First-principles data

TiV2C2 (R-3m) was studied in r2SCAN, where its ρph(300 K) in the ab plane equals 16.68 μΩ-cm, its phonon contribution to the c-axis resistivity at room temperature equals 19.93 μΩ-cm, its λe-ph equals 0.185 and its mean free path of electrons at room temperature equals 12.90 nm. Within r2SCAN, HfV3B8 (P6/mmm) is found to have a ρph(300 K) in the ab plane of 8.926 μΩ-cm, a phonon contribution to the c-axis resistivity at room temperature of 17.77 μΩ-cm, a λe-ph of 0.299 and a mean free path of electrons at room temperature of 10.54 nm.